| Compound | Space group | lab value | Theory | Remark | Result |
|---|---|---|---|---|---|
| Sn3V4O16 | P-1 | - | HSE06 | - | calculated least direct gap 4.03 eV; calculated band gap with spin-orbit coupling 4.02 eV |
| Cs2Mg2PtTiSb2O12 | P2 | - | HSE06 | - | calculated least direct gap 3.65 eV |
| Mg2Al2Te2S3 | P-3m1 | - | HSE06 | - | calculated least direct gap 3.65 eV |
| Zn2TaN3 | Imm2 | - | HSE06 | - | calculated least direct gap 3.31 eV; density 7.74 g/cm³ |
| FeSc2AlO6 | R3 | - | HSE06 | - | calculated least direct gap 4.45 eV; density 4.29 g/cm³; energy above competing phases 69 meV/atom |
| In4Sn3O12 | P-1 | In4Sn3O12 (R-3): optical gap 3.5 eV (rough estimate from transmission spectrum, degenerate n-type sputtered film, optical transmission) | HSE06 | - | calculated least direct gap 2.80 eV |
| CsZn4Ga5Te3Se3S6 | P1 | - | HSE06 | - | calculated least direct gap 3.00 eV; calculated band gap with spin-orbit coupling 2.85 eV |
| LuTiO3 perovskite | - | - | HSE06 | - | calculated least direct gap 2.27 eV; calculated band gap with spin-orbit coupling 2.15 eV |
| Sr4Ru2O9 | P321 | - | HSE06 | - | calculated least direct gap 2.76 eV |
| PbCd2S3 | Pmn21 | - | HSE06 | - | calculated least direct gap 2.43 eV |
| Ca3SbBO3 | P63/mmc | - | HSE06 | - | calculated least direct gap 3.22 eV; calculated band gap with spin-orbit coupling 2.72 eV |
| NaV2O4F | Pmmn | density 3.5 g/cm³ (directly measured density) | HSE06 | - | calculated least direct gap 3.96 eV; density 3.31 g/cm³; energy above competing phases 4 meV/atom |
| RbHfAsSe | P21/m | - | HSE06 | - | calculated least direct gap 0.99 eV; calculated band gap with spin-orbit coupling 0.80 eV |
| Cs2SbOF5 | Cm | - | HSE06 | - | calculated least direct gap 5.06 eV; calculated band gap with spin-orbit coupling 5.06 eV |
| K4AlSe3 | C2/m | - | HSE06 | - | calculated least direct gap 2.65 eV; calculated band gap with spin-orbit coupling 2.59 eV |
| Ba3Lu2H2O5 | P4/nmm | - | HSEsol | - | calculated least direct gap 4.62 eV; density 6.94 g/cm³; energy above competing phases 8 meV/atom |
| Fr3WAsSe3 | Pnma | - | HSE06 | - | calculated least direct gap 2.08 eV; calculated band gap with spin-orbit coupling 2.05 eV |
| Bi2Pd3S6 | P-3m1 | - | HSE06 | - | calculated least direct gap 1.20 eV; calculated band gap with spin-orbit coupling 0.92 eV |
| Ba2InO3Cl | P4/nmm | - | HSE06 | - | calculated least direct gap 4.19 eV; calculated band gap with spin-orbit coupling 3.48 eV |
| CaNdAlO4 | Pnma | - | HSE06 | 4f levels left out | calculated least direct gap 5.52 eV; calculated band gap with spin-orbit coupling 5.36 eV |
| BaPdCl4 | Cmc21 | - | HSE06 | - | calculated least direct gap 3.18 eV; calculated band gap with spin-orbit coupling 3.02 eV; density 3.65 g/cm³; energy above competing phases 49 meV/atom |
| Sr2SeF2 | P-3m1 | - | HSE06 | - | calculated least direct gap 3.87 eV; calculated band gap with spin-orbit coupling 3.72 eV; density 4.40 g/cm³; energy above competing phases 50 meV/atom |
| NpB6O12 | P1 | - | HSE06 | - | calculated least direct gap 3.70 eV; calculated band gap with spin-orbit coupling 3.39 eV |
| SrCa2O3 | Immm | - | HSE06 | - | calculated least direct gap 5.16 eV; calculated band gap with spin-orbit coupling 5.05 eV |